DFT-PBEsol predicts that MgHfZn11 [P-1] has a density of states N(E) averaged over approximately E_F ± 0.4 eV of 0.226 states/eV per atom.

DFT (r2SCAN) gives the (101) surface of Ir4Rh3 [I4/mmm] (8.0 Å film) a density of states N(E) averaged over approximately E_F ± 0.2 eV of 1.324 states/eV per atom.

EAM (force field) predicts that the (001) facet of Au5Ag2 [C2/c] (14.9 Å film) has a specific surface energy of 1.2 J/m².

DFT (LDA) gives the (100) facet of BaCaCdSb2 [Cmc2_1] (9.4 Å film) (remark: doubtful: it includes the strain energy of another functional's geometry) a specific surface energy of 0.8 J/m².

hybrid DFT (HSE06) gives Mg3Zr4 [I4/mmm] (remark: doubtful: it includes the strain energy of another functional's geometry) a ΔH_f of 0.0 eV/atom.

GAM gives Co2NiAg [P4mm] a theoretical energy gap of 0.0 eV.

r2SCAN+SOC gives the (100) surface of YbCuAs2 [P4/nmm] (9.7 Å film) (remark: doubtful: it includes the strain energy of another functional's geometry) a specific surface energy of 1.1 J/m².

PET-OMat-S (machine-learned potential) gives the (100) facet of YMnPdSi2 [I-4m2] (8.0 Å film) a specific surface energy of 1.6 J/m².

DFT-PBEsol predicts that MnCoPt2Pd2Ni10 [I4/mmm] has a density of states N(E) averaged over approximately E_F ± 0.4 eV of 1.353 states/eV per atom, a near-E_F spin polarization of -37.77 %, a largest atomic spin magnetic moment of 3.206 Bohr magnetons and an E_mix (ref. CoPtPdNi5 and MnPtPdNi5, both P4/mmm) of -3.028 meV atom⁻¹.

DFT-PBEsol gives the (100) facet of PdAu4Ag4 [I4/mmm] (8.6 Å film) an electron work function of 4.7 eV.

N12 predicts that ZrPdGe [Cmc2_1] has a density of states N(E) averaged over approximately E_F ± 0.4 eV of 0.300 states/eV per atom.

hybrid DFT (HSE06) gives the (100) surface of HfGeO4 [P-421m] (9.2 Å film) an electron affinity χ of 3.6 eV.

DFT-PBEsol predicts that Li2ZnGeS4 [Fmm2] (remark: doubtful: it relaxed to a cell whose proportions differ from the given one's by over 8%) has a directionally averaged hole effective mass (harmonic mean) of 1.298 mₑ.

r2SCAN+SOC predicts that La6SbTe3S2 [C2/m] has a density of states N(E) averaged over approximately E_F ± 0.4 eV of 0.517 states/eV per atom.

MACE-MPA-0 (machine-learned potential) gives W incorporated on the Mo sublattice (site 2 of 3) in NbVMo6 [P4/mmm] (1 in 24) a substitution energy E_sub of -0.1 eV.

hybrid DFT (HSE06) predicts that the (101) facet of bct Sn [I4/mmm] (12.8 Å film) has a theoretical energy gap of 0.0 eV. Experimentally, bulk Sn (α (gray tin), Fd-3m) has a band gap of 0.0 eV (zero-gap).

PET-OMat-S (machine-learned potential) predicts that the (010) facet of Ca6Pt5Ag [Cmmm] (14.6 Å film) has a specific surface energy of 0.7 J/m².

DFT (r2SCAN) gives the (101) facet of Zr2N2O [I4/mmm] (3.8 Å film) a specific surface energy of 1.0 J/m².

HSE06+D3(BJ) gives a two-dimensional (2D) nanosheet of GeSeTe [C2/m] (2 layers) a theoretical energy gap of 0.0 eV.

DFT (r2SCAN) predicts that KNaCu2Te2 [P-3m1] has an electron effective mass of 0.14 mₑ.

DD-r2SCANH gives a neutral Ca-site vacancy (8-fold site) in CaCO3-IIIb (40-atom cell) a theoretical largest gap near E_F of 5.686 eV, a theoretical electronic gap between occupied and empty levels of 1.975 eV, a net spin magnetisation per cell of 2 Bohr magnetons and a largest atomic spin magnetic moment of 0.497 Bohr magnetons.

SCAN gives Pd3TlH [Pm-3m] a density of states N(E) averaged over approximately E_F ± 0.4 eV of 0.138 states/eV per atom.

DFT (r2SCAN) predicts that the (001) facet of BaPdIn [C2/m] (22.8 Å film) has a mean nearest-neighbour distance of 2.814 Å, a slab thickness d between the centres of the outermost atoms of 21.36 Å and a minimum atomic pair distance r_min of 2.701 Å.

DFT-PBEsol gives Si incorporated on the C sublattice in WC-type MoC (1 in 18) a substitution energy E_sub of 2.6 eV.